Simulation summary

| Crystal | Symmetry | Case | Method | Interatomic distance d_O–Mo from the defect O, averaged over 3 adjacent Mo atoms [Å] | Interatomic distance d_F–Mo from the defect F, averaged over 3 adjacent Mo atoms [Å] | Total magnetic moment (spin contribution) [μ_B] |
|---|---|---|---|---|---|---|
| 2H-MoS₂ | P6₃/mmc, no. 194 | F–O complex (F_S–O_S), 2H polytype, at the measured lattice, charge +1, C3v symmetry | DFT (r2SCAN) | 2.036 | 2.213 | 0 |